We ran r2SCAN+rVV10 on the reaction 2 P (top layer) → P2(g) + a dimer vacancy (desorption of a group V dimer) at the two atoms of one dimer (bare P and bare P) on clean Si(001)-2×1, with its top layer of P (2.36 nm² cell) (remark: not checked against measurements; for the first to leave a perfect terrace) and found that its energy of reaction to the separated products is 5.81 eV.
We ran r2SCAN+rVV10//rev-vdW-DF2 on the reaction Ni(dmap)* → Ni* + dmap* on Si-terminated NiSi2(111) (dmap: 1-dimethylamino-2-propoxide) (remark: this method puts whole depositions too far uphill) and found that its reaction energy at infinite separation of the adsorbed species is 0.15 eV.
When the reaction IrI2* → IrI* + I* on Al/Ir-terminated IrAl(110) is calculated with r2SCAN+rVV10//rev-vdW-DF2 (remark: this method puts whole depositions too far uphill), the reaction energy at infinite separation of the adsorbed species is 0.54 eV.
We ran rev-vdW-DF2 on the reaction CH2CNH* → CH2CN* + H* on Ni-terminated δ-Ni2Si(100) (axes b < a < c) (remark: not checked against measurements) and found that its reaction energy at infinite separation of the adsorbed species is 0.06 eV.